Nb, (111) surface plane, 3.8 Å thick / EAM (force field) (remark: doubtful) / surface energy γ 2.29 J/m^2 [observed: Nb (Im-3m): mean surface energy 2.1 J/m² (high temperature, printed temperature unit doubtful)]
CdZnO₂ (Pmc2₁), (010) surface plane, 12.1 Å thick / DFT-PBE / surface energy γ 0.74 J/m^2
MoMn (Cmmm), (010) surface plane, 16.9 Å thick / WC (remark: doubtful: it includes the strain energy of another functional's geometry) / surface energy γ 3.02 J/m^2
NaH (Fm-3m), (110) surface, 11.9 Å film / DFT-r2SCAN / surface energy γ 0.53 J/m^2
Ni2Cu5 (C2/m), (100) surface, 12.3 Å film / DFT-PBE (remark: doubtful: it includes the strain energy of another functional's geometry) / surface energy γ 2.12 J/m^2
HfZrO₄ (P2₁/m), (010) surface plane, 7.2 Å thick / SevenNet-0 (machine-learned potential) / surface energy γ 0.94 J/m^2
MgZnO₂ (R-3m), (10-10) surface plane, 5.3 Å thick / MACE-MPA-0 (machine-learned potential) / surface energy γ 1.47 J/m^2
CoFe (Cmmm), (100) surface plane, 9.7 Å thick / EAM (force field) / surface energy γ 2.00 J/m^2
L12 TiPt3 (Pm-3m), (111) surface, 13.5 Å film / PET-OMat-S (machine-learned potential) / surface energy γ 1.59 J/m^2
FeSb2 (Pnnm), (010) surface, 13.0 Å film / DFT-PBE / surface energy γ 0.92 J/m^2
Pt3S2Se4 (Cm), (010) surface, 7.4 Å film / DFT (LDA) / surface energy γ 1.35 J/m^2
FeB-type HfSi, (100) surface plane, 3.4 Å thick / r2SCAN+rVV10 (remark: doubtful: it includes the strain energy of another functional's geometry) / surface energy γ 2.75 J/m^2
chalcopyrite AgInSe₂ (I-42d), (110) surface plane, 8.6 Å thick / MACE-MPA-0 (machine-learned potential) / surface energy γ 0.28 J/m^2
La2SnS5 (Pbam), (100) surface, 11.9 Å film / PET-OMAD-S (machine-learned potential) / surface energy γ 0.24 J/m^2
PdPt₂Ni (Pmmm), (110) surface plane, 8.9 Å thick / EAM (force field) / surface energy γ 2.08 J/m^2
CoPdGeSi (P2₁), (100) surface plane, 14.1 Å thick / DFT-PBE (remark: doubtful: it includes the strain energy of another functional's geometry) / surface energy γ 0.85 J/m^2
Mn₃Pd₂Au (Cmmm), (010) surface plane, 6.0 Å thick / MACE-MPA-0 (machine-learned potential) / surface energy γ 1.37 J/m^2
cubic CdSe (F-43m), (110) surface plane, 17.2 Å thick / DFT-PBEsol / surface energy γ 0.34 J/m^2
hcp Au (P6₃/mmc), (10-10) surface plane, 5.0 Å thick / DFT-r2SCAN (remark: doubtful: it includes the strain energy of another functional's geometry) / surface energy γ 0.74 J/m^2 [observed: Au (fcc, Fm-3m): mean surface energy 1.4 J/m²]
NiAs-type CrSb, (11-20) surface plane, 7.9 Å thick / DFT-PBEsol / surface energy γ 1.28 J/m^2
Co₂NiSi₆ (P-3m1), (10-10) surface plane, 6.5 Å thick / DFT-PBE (remark: doubtful: it includes the strain energy of another functional's geometry) / surface energy γ 1.90 J/m^2
Ga2Al3As5 (Cm), (11-20) surface, 6.0 Å film / PET-OMat-S (machine-learned potential) / surface energy γ 0.68 J/m^2
orthorhombic LaTiO3 (Pnma), (001) surface, 5.5 Å film / SevenNet-l3i5 (machine-learned potential) (remark: doubtful) / surface energy γ 0.79 J/m^2
WRuO₄ (Cmmm), (100) surface plane, 13.6 Å thick / DFT-r2SCAN / surface energy γ 1.54 J/m^2
AlBN₂ (Cm), (010) surface plane, 5.3 Å thick / optB88-vdW (remark: doubtful: it includes the strain energy of another functional's geometry) / surface energy γ 2.18 J/m^2
Rb₆PAs (P-6m2), (11-20) surface plane, 9.2 Å thick / PET-OMAD-S (machine-learned potential) / surface energy γ 0.20 J/m^2
YNi₂B₂C (I4/mmm), (100) surface plane, 7.0 Å thick / DFT-r2SCAN / surface energy γ 2.38 J/m^2
Cu₃Sn (P6₃/mmc), (0001) surface plane, 4.3 Å thick / DFT-PBE / surface energy γ 0.89 J/m^2
Ca2CuO2Cl2 (I4/mmm), (100) surface, 9.6 Å film / MACE-MPA-0 (machine-learned potential) / surface energy γ 0.81 J/m^2
L10 MnGa (P4/mmm), (110) surface plane, 13.4 Å thick / DFT-PBEsol (remark: doubtful: it includes the strain energy of another functional's geometry) / surface energy γ 1.73 J/m^2
VMn (Pm-3m), (110) surface, 6.1 Å film / DFT (LDA) (remark: doubtful) / surface energy γ 3.74 J/m^2
Nb₃V (Pmma), (100) surface plane, 8.0 Å thick / DFT-PBEsol / surface energy γ 2.55 J/m^2